{"compound": "rock-salt MgO", "system": "complex formed by N substituting for O and Na substituting for Mg, charge +3, spin 1/2, about C1 symmetry, nucleus: Na with 5 O at 2.13 to 2.27 Å and 1 N at 2.31 Å, part of the defect, 2.31 Å from the atom with the most spin", "method": "DD-PBE0 on HSE06 geometries", "quadrupole coupling eQVzz/h of ²³Na [MHz]": 3.82, "net spin on the atom (in its Voronoi cell) [electrons]": 0.000}